HSE06 on r²SCAN geometries gives an O atom (bonded to 3 Ga; 2.71 Å from the defect) at interstitial H (charge +1; as a hydroxyl; nearest metals Ga at 2.3 Å, In at 2.5 Å, In at 2.5 Å, Ga at 2.6 Å and Ga at 2.8 Å) in amorphous phase of In-Ga-Zn-O with 1:4:1 cation stoichiometry (remark: such values missed their lab check; a learned potential made the glass) a ¹⁷O quadrupolar coupling constant C_Q of 6.37 MHz.
HSE06 on r²SCAN geometries gives an O atom (bonded to 4 In at 2.14 to 2.19 Å) in amorphous In-Zn-O with In:Zn = 5:1 (quenched structure 5, no defects) (remark: such values missed their lab check; a learned potential made the glass) a ¹⁷O quadrupolar coupling constant C_Q of 1.50 MHz.
LAK on r²SCAN geometries gives an O atom (bonded to 1 In and 2 Zn; 3.20 Å from the defect) at interstitial H (charge -1; as H on metal; nearest metals In at 1.8 Å, Zn at 2.6 Å, In at 3.1 Å, Zn at 3.1 Å and Zn at 3.1 Å) in amorphous In-Zn-O with In:Zn = 1:1 (remark: such values missed their lab check; a learned potential made the glass; usually not the lowest form at this charge) a ¹⁷O quadrupolar coupling constant C_Q of 4.74 MHz.
LAK on r²SCAN geometries predicts that an O atom (bonded to 3 In and 1 Zn; to 3 In without the defect; 2.72 Å from the defect) at an O vacancy with one H 2.5 Å away (charge -1; as H on metal; the missing O was bonded to 3 In; the metals nearest to the vacant site are In at 1.9 Å, In at 2.2 Å, In at 2.4 Å, In at 2.5 Å and Ga at 3.6 Å) in amorphous phase of In-Ga-Zn-O with 5:1:6 cation stoichiometry (remark: such values missed their lab check; a learned potential made the glass; it may ionize in a larger cell; metals trap two of the electrons, and in HSE06 such forms are almost never as stable as charge +1; includes a lasting rearrangement of the glass) has a ¹⁷O quadrupolar coupling constant C_Q of 1.73 MHz.
r2SCAN predicts that an O atom (bonded to 4 In; 3.63 Å from the defect) at an O vacancy holding one H (charge +1; as H on metal; the missing O was bonded to 3 In and 1 Ga; nearest metals Ga at 2.0 Å, In at 2.1 Å, In at 2.2 Å, In at 2.4 Å and In at 3.6 Å) in amorphous In-Ga oxide (In:Ga = 3:1) (remark: such values missed their lab check; a learned potential made the glass) has a ¹⁷O quadrupolar coupling constant C_Q of 2.67 MHz and an EFG asymmetry parameter η of 0.79.
HSE06 on r²SCAN geometries predicts that an O atom (bonded to 2 In and 1 Ga; 3.92 Å from the defect) at interstitial H (charge -1; as H on metal; nearest metals In at 1.7 Å, In at 3.0 Å, Ga at 3.1 Å, Ga at 3.3 Å and Ga at 3.6 Å) in amorphous phase of In-Ga-Zn-O with 2:3:1 cation stoichiometry (remark: such values missed their lab check; a learned potential made the glass; usually not the lowest form at this charge) has a ¹⁷O quadrupolar coupling constant C_Q of 5.00 MHz.
r2SCAN predicts that an O atom (bonded to 2 In and 1 Ga at 1.89 to 2.10 Å) in amorphous phase of In-Ga-Zn-O with 3:2:1 cation stoichiometry (quenched structure 7, no defects) (remark: such values missed their lab check; a learned potential made the glass) has a ¹⁷O quadrupolar coupling constant C_Q of 3.63 MHz and an EFG asymmetry parameter η of 0.58.
LAK on r²SCAN geometries predicts that an O atom (bonded to 3 In and 1 Ga; 2.96 Å from the defect) at an O vacancy (charge 0; the missing O was bonded to 2 In and 1 Ga; nearest metals In at 1.5 Å, In at 2.0 Å, Ga at 2.1 Å, Ga at 3.2 Å and Zn at 3.4 Å) in amorphous phase of In-Ga-Zn-O with 2:1:2 cation stoichiometry (remark: such values missed their lab check; a learned potential made the glass) has a ¹⁷O quadrupolar coupling constant C_Q of 2.43 MHz.
HSE06 on r²SCAN geometries predicts that an O atom (bonded to 2 In, 1 Ga and 1 Zn; 2.51 Å from the defect) at an O vacancy holding two H (charge 0; as two H on metals; the missing O was bonded to 2 In, 1 Ga and 1 Zn; nearest metals In at 2.0 Å, In at 2.2 Å, Ga at 2.3 Å, Zn at 2.8 Å and Ga at 3.3 Å) in amorphous phase of In-Ga-Zn-O with 3:1:2 cation stoichiometry (remark: such values missed their lab check; a learned potential made the glass; includes a lasting rearrangement of the glass) has a ¹⁷O quadrupolar coupling constant C_Q of -2.03 MHz.
r2SCAN gives an O atom (bonded to 1 In, 1 Ga and 1 Zn; 1.80 Å from the defect) at interstitial H (charge +1; as a hydroxyl; nearest metals Zn at 2.5 Å, In at 2.5 Å, Ga at 2.7 Å, In at 2.7 Å and In at 2.9 Å) in amorphous In-Ga-Zn oxide (In:Ga:Zn = 2:1:1) (remark: such values missed their lab check; a learned potential made the glass; includes a lasting rearrangement of the glass) a ¹⁷O quadrupolar coupling constant C_Q of 4.65 MHz and an EFG asymmetry parameter η of 0.85.
r2SCAN predicts that an O atom (bonded to 3 Ga; 2.89 Å from the defect) at an O vacancy (charge +2; the missing O was bonded to 3 Ga; nearest metals Ga at 1.9 Å, Ga at 2.4 Å, Ga at 2.7 Å, Ga at 3.0 Å and Ga at 3.2 Å) in Ga2O3 in the amorphous phase (remark: such values missed their lab check; a learned potential made the glass) has a ¹⁷O quadrupolar coupling constant C_Q of 6.21 MHz and an EFG asymmetry parameter η of 0.15.
LAK on r²SCAN geometries gives an O atom (bonded to 1 Ga and 3 Zn; 2.82 Å from the defect) at an O vacancy holding two H (charge 0; as two H on metals; the missing O was bonded to 2 Ga and 1 Zn; nearest metals Ga at 1.8 Å, Zn at 2.0 Å, Zn at 3.0 Å, Zn at 3.1 Å and Ga at 3.2 Å) in amorphous Ga-Zn-O with Ga:Zn = 1:1 (remark: such values missed their lab check; a learned potential made the glass; includes a lasting rearrangement of the glass) a ¹⁷O quadrupolar coupling constant C_Q of -2.62 MHz.
r2SCAN predicts that an O atom (bonded to 2 Ga and 1 Zn at 1.82 to 2.02 Å) in amorphous Ga-Zn-O with Ga:Zn = 5:1 (quenched structure 3, no defects) (remark: such values missed their lab check; a learned potential made the glass) has a ¹⁷O quadrupolar coupling constant C_Q of 6.58 MHz and an EFG asymmetry parameter η of 0.39.
HSE06 on r²SCAN geometries predicts that an O atom (bonded to 3 Zn; 3.46 Å from the defect) at an O vacancy (charge +2; the missing O was bonded to 1 Ga and 3 Zn; nearest metals Zn at 2.3 Å, Zn at 2.8 Å, Zn at 3.3 Å, Zn at 3.3 Å and Zn at 3.6 Å) in amorphous Ga-Zn-O with Ga:Zn = 1:2 (remark: such values missed their lab check; a learned potential made the glass; includes a lasting rearrangement of the glass) has a ¹⁷O quadrupolar coupling constant C_Q of 5.24 MHz.
HSE06 on r²SCAN geometries gives an O atom (bonded to 2 In and 2 Zn at 1.90 to 2.24 Å) in amorphous In-Ga-Zn oxide (In:Ga:Zn = 1:1:2) (defect-free, quenched sample 8) (remark: such values missed their lab check; a learned potential made the glass) a ¹⁷O quadrupolar coupling constant C_Q of 2.62 MHz.
LAK on r²SCAN geometries gives an O atom (bonded to 3 In; 2.91 Å from the defect) at an O vacancy with one H 3.1 Å away (charge -1; as H on metal; the missing O was bonded to 3 In; the metals nearest to the vacant site are In at 1.5 Å, In at 2.1 Å, In at 2.4 Å, Zn at 2.4 Å and In at 3.6 Å) in amorphous In-Zn-O with In:Zn = 2:1 (remark: such values missed their lab check; a learned potential made the glass; it may ionize in a larger cell; metals trap two of the electrons, and in HSE06 such forms are almost never as stable as charge +1; includes a lasting rearrangement of the glass) a ¹⁷O quadrupolar coupling constant C_Q of 4.99 MHz.